| Crystal | Space group | System | Method | Result |
|---|---|---|---|---|
| CoFe$_{3}$B$_{2}$ | Fmm2, #42 | - | MACE-MPA-0 (machine-learned potential) | shear modulus (Hill average) 152.1 GPa; Young's modulus (Hill average) 374.9 GPa; highest zone-centre vibration of the computed cell 526.9 cm⁻¹; energy of mixing from Fe2B and Co2B in the I4/mcm structure -12.68 meV/atom; Poisson's ratio (Hill average) 0.232; longitudinal speed of sound in a polycrystal 7.522 km/s |
| Al$_{3}$As$_{2}$Sb | I$\bar{4}$m2, #119 | -3% isotropic strain within the (001) plane | r²SCAN | lattice constant a 4.012 Å; lattice constant c 18.00 Å; density 4.040 g/cm³; mean distance to the nearest neighbour 2.482 Å; shortest distance from Al to its first shell of neighbours 2.458 Å; longest distance from Al to its first shell of neighbours 2.603 Å |